Crystal, Case, Method, Remark, log10 of the rate constant in s⁻¹ for reaction from the adsorbed state at 25 °C, log10 of the rate constant in s⁻¹ for reaction from the adsorbed state at 250 °C, log10 of the rate constant in s⁻¹ for reaction from the adsorbed state at 600 °C
(111) surface of silicon with every outermost atom terminated by a single hydrogen atom, "etch step (*Si)GeH(OH)2 + HF(g) + H2O(g) → *SiH + GeHF(OH)2(g) + H2O(g) (HF breaking the last Ge-Si back bond, with H2O as the proton's relay), 1.15 nm² supercell", transition-state theory on HSE06-D3(BJ)//r²SCAN+rVV10 with a ωB97M-V cluster correction, r2SCAN+rVV10 missed its lab check on barriers, -20.8, -6.3, 1.3